Calculated properties

compound	system	functional	remark	¹⁷O quadrupolar coupling constant C_Q [MHz]
amorphous InGaZnO4 of low density (5.53 g/cm³)	O atom (bonded to 2 In and 1 Zn; 3.77 Å from the defect) at an O vacancy (charge +2; the missing O was bonded to 3 In and 1 Ga; nearest metals Ga at 2.1 Å, In at 2.4 Å, In at 2.4 Å, In at 2.6 Å and In at 3.1 Å)	HSE06 on r²SCAN geometries	such values missed their lab check; a learned potential made the glass	4.71